compound	space group	case	method	result
Pd6NiIn5	#71	(001) face, 6.5 Å thin film	PBEsol	DOS within ~0.2 eV of EF 0.512 states/eV per atom
BaZnIn3	#107	(100) face, 9.4 Å thin film	HSE06	DOS within ~0.2 eV of EF 0.501 states/eV per atom
TaNb3Mo	P-1	-	optB88-vdW	DOS within ~0.2 eV of EF 1.133 states/eV per atom
Hf4NbC2N3	Cm	(010) surface, 4.5 Å film	HSE12s	DOS within ~0.2 eV of EF 0.290 states/eV per atom
La2Sc	R32	(10-10) surface, 7.1 Å film	PBEsol	DOS within ~0.2 eV of EF 1.695 states/eV per atom
NiCu5Al6	#65	(010) face, 12.3 Å thin film	r2SCAN	DOS within ~0.2 eV of EF 0.217 states/eV per atom
Mo4C3	#160	(11-20) face, 4.5 Å thin film	r²SCAN+SOC	DOS within ~0.2 eV of EF 0.490 states/eV per atom
TaCo4Al5	P4/mmm	(101) surface, 5.6 Å film	PBEsol	DOS within ~0.2 eV of EF 0.829 states/eV per atom
HfVGa	#129	(100) face, 9.2 Å thin film	HSE06	DOS within ~0.2 eV of EF 0.664 states/eV per atom
TaMoN2	#187	(11-20) face, 7.2 Å thin film	PBEsol	DOS within ~0.2 eV of EF 0.556 states/eV per atom
WB2	R-3m	(11-20) surface, 6.0 Å film	r2SCAN	DOS within ~0.2 eV of EF 0.357 states/eV per atom
Y2ZrCo2	#71	-	vdW-DF-C09	DOS within ~0.2 eV of EF 0.887 states/eV per atom
FePt2	#141	(001) face, 11.5 Å thin film	r2SCAN	DOS within ~0.2 eV of EF 0.734 states/eV per atom; largest local spin magnetic moment μ_spin 3.603 μ_B
Zr4N5	#87	(100) face, 7.2 Å thin film	HSE06	DOS within ~0.2 eV of EF 0.140 states/eV per atom
TaWGe2Si2	P4/mmm	(110) surface, 6.9 Å film	HSE12s+SOC	DOS within ~0.2 eV of EF 0.575 states/eV per atom
TiRu3P2	Pmc21	(110) surface, 9.8 Å film	r2SCAN	DOS within ~0.2 eV of EF 0.533 states/eV per atom